Simulation summary

Co3NiCu2 [Pm]
functional: r²SCAN
bulk modulus B: 184 GPa

NaLiTe (100) surface [P4/nmm, #129], 9.0 Å film
functional: GGA-PBEsol
EA: 2.50 eV

Ca$_{2}$SnO$_{4}$ [Pbam, #55], Rh on the Ca site (Rh$_\text{Ca}$), 1 in 8
functional: HSE
remark: doubtful: it includes the strain energy of another functional's geometry
substitutional energy: 6.32 eV

Cs$_{2}$KHSe$_{2}$O$_{8}$ [C2/m, #12]
functional: vdW-DF-cx
effective mass of electrons: 0.64 m₀

Ir$_{4}$Sb$_{4}$SeS$_{3}$ [R3, #146]
functional: HSE
crystal density: 10.60 g/cm3
average nearest-neighbor distance ⟨d$_{NN}$⟩: 2.484 Å
a-axis length: 8.620 Å
unit-cell edge length c: 10.46 Å
average distance from Se to its 4 nearest neighbors: 2.522 Å
average distance from S to its 4 nearest neighbors: 2.476 Å

LiNbO$_{2}$ [P6$_{3}$/mmc, #194], Na on the Li site (Na$_\text{Li}$), 1 in 8
functional: r²SCAN
a-axis length: 2.912 Å
unit-cell edge length c: 10.57 Å
⟨d⟩ from the doped site to its 6 NNs: 2.202 Å
ΔV/V (per-atom volumes): 2.173 %

Ba$_{3}$SrAg [Pm$\bar{3}$m, #221]
functional: HSE03
density of states within about 0.4 eV of the Fermi energy: 1.138 states/eV per atom

HgSb$_{2}$, (110)-oriented film, about 10 Å thick, with Bi for the outermost Sb
functional: TM
density of states within about 0.2 eV of the Fermi energy: 0.589 states/eV per atom

GeSi$_{2}$ (001) surface [I4$_{1}$/amd, #141], 12.4 Å film, hydrogen-capped
functional: r²SCAN
theoretical direct band gap: 1.157 eV

Ta2Ge [I4/mcm], (101) surface, 6.0 Å film
functional: r²SCAN
density of states within about 0.2 eV of the Fermi energy: 0.842 states/eV per atom

LaRh4Sn6 [I-42m]
functional: r²SCAN
a-axis length: 7.012 Å
unit-cell edge length c: 9.653 Å

AgAl (100) surface [P4/mmm, #123], 10.0 Å film
functional: GGA-PBEsol
E$_{surf}$: 1.13 J/m²

Ge$_{5}$S$_{2}$Se$_{2}$Te [Cm, #8], neutral vacant Ge site (Va$_\text{Ge}$) (next to 1 S, 3 Se and 2 Te), 30-atom cell
functional: r2SCANh
theoretical largest spacing between adjacent energy levels near the Fermi level: 0.482 eV
theoretical energy of the lowest unoccupied state relative to the highest occupied state: 0.000 eV

SrCaCuGe$_{2}$Si [Fmmm, #69]
functional: HSE
density of states within about 0.4 eV of the Fermi energy: 0.158 states/eV per atom

Pb$_{3}$Sn$_{2}$STe$_{4}$ [R3m, #160]
functional: LDA
effective mass of electrons: 0.16 m₀

Zr$_{2}$CoGa (010) surface [P2$_{1}$/m, #11], 7.5 Å film
functional: HSE
theoretical bandgap: 0.00 eV